Computed values

compound	space group	method	remark	formation energy [eV per atom]
rubidium lithium iodide Rb$_{3}$LiI$_{4}$	Pm$\bar{3}$m	rev-vdW-DF2	-	-1.64
scandium lead selenide ScPb$_{3}$Se$_{4}$	Pm$\bar{3}$m	vdW-DF-cx	doubtful: it includes the strain energy of another functional's geometry	-0.74